DFT results

Task: estimate the r2SCAN+rVV10 result for orthorhombic Pbca (antipolar) Hf₀.₅Zr₀.₅O₂ doped with W at a 6.25% cation-site fraction, charge balanced by cation vacancies at a 3.12% cation-site fraction (relaxed lattice parameters and positions (zero stress), one Zr₁₅Hf₁₄W₂O₆₄ SQS, no configurational averaging).
Answer: mean net Bader charge of W 3.14 e, mean net Bader charge of Hf 2.73 e, mean net Bader charge of Zr 2.69 e and mean net Bader charge of O -1.32 e

Q: What does r2SCAN+rVV10 give for P42/nmc HfO₂ containing 6.25 cation% W and compensating cation vacancies on 3.12% of the cation sites (relaxed lattice parameters and positions (zero stress), one Hf₂₉W₂O₆₄ SQS, no configurational averaging) (remark: the tetragonal cell is distorted, and is tetragonal only on average)?
A: The mean net Bader charge of W is 3.13 e, the mean net Bader charge of Hf is 2.73 e and the mean net Bader charge of O is -1.34 e.